{"formula": "reaction C2H5Cl(g) + e⁻ → CH2Cl⁺(g) + CH3(g) + 2e⁻", "case": "parent molecule: chloroethane", "xc": "ωB97M-V//ωB97X-D3(BJ)", "thermochemical threshold energy at 0 K [eV]": 12.45}
{"formula": "gas-phase dissociative ionization e⁻ + AlBr3(OMe2) → AlBr2(OMe2)⁺ + Br + 2 e⁻", "xc": "B2GP-PLYP-D3(BJ)//ωB97X-D3(BJ)", "remark": "not checked against measurements", "thermochemical threshold energy at 0 K [eV]": 10.30}
{"formula": "MoOClI⁺ formation from gas-phase MoO2ClI (e⁻ + MoO2ClI → MoOClI⁺ + O + 2e⁻)", "xc": "PBE0-D3(BJ)//ωB97X-D3(BJ)", "remark": "not checked against measurements", "thermochemical threshold energy at 0 K [eV]": 14.70}
{"formula": "reaction RuOBr(g) + e⁻ → RuO(g) + Br⁻(g)", "xc": "B2GP-PLYP-D3(BJ)//ωB97X-D3(BJ)", "remark": "not checked against measurements; a ground state's spin is unsure", "thermochemical threshold energy at 0 K [eV]": -0.13}